Computed values

When PtCo2W (I-4m2) (no spin) is calculated with PBEsol, the density of states within about 0.4 eV of the Fermi level is 1.230 states/eV per atom and the energy relative to the ferromagnetic start is 23.34 meV per Co atom.
We ran r²SCAN on In2TlHg3Y3Mg3 (Imm2) and found that its longest distance from Mg to its first shell of neighbours is 3.171 Å.